DFT-r2SCAN run on In₃RhLa [Pnma] finished: mean Bader charge on lanthanum atoms = 1.41 e, mean Bader charge on rhodium atoms = -1.11 e, mean Bader charge on indium atoms = -0.10 e
r2SCAN+rVV10 run on HoTlGeBr₆ [P312] (remark: 4f levels left out) finished: ΔE_hull = 28 meV per atom, ρ = 4.93 g/cc, DFT+SOC formation energy = -1.314 eV atom⁻¹
DFT-r2SCAN run on Sn₂In₂Rh₃ [R3̄m] finished: Rh 4d projected DOS at the Fermi level (states/eV per Rh atom) = 0.25, In 5s projected DOS at the Fermi level (states/eV per In atom) = 0.10, In 5p projected DOS at the Fermi level (states/eV per In atom) = 0.11, Sn 5s projected DOS at the Fermi level (states/eV per Sn atom) = 0.11, Sn 5p projected DOS at the Fermi level (states/eV per Sn atom) = 0.13
DFT-r2SCAN run on In₃AgY₃ [C2/m] finished: closest Ag–In contact distance = 2.72 Å, shortest In–In distance = 2.87 Å, closest Y–In contact distance = 3.15 Å